- amorphous SiO2 with 4.1 OH/nm², reaction O-[C3H9Si]* + MoO2Cl2 → O-MoO2Cl* + [C3H9Si]Cl at a full inhibitor layer of (dimethylamino)trimethylsilane (bound by SiMe3(NMe2) + H* → SiC3H9* + C2H7N; 2.8 per nm²), less one molecule per cell,, A = 1.45 nm² per cell: HSE06-D3(BJ)//r2SCAN+rVV10 (remark: not checked against measurements; one patch of a glass that a learned potential made; the slab has a lower form) ETS − E(separated reactants) 0.96 eV, activation energy from the adsorbed state 1.53 eV, reaction energy with the products still adsorbed, referenced to the separated reactants -0.45 eV, reaction energy between isolated reactants and isolated products 0.23 eV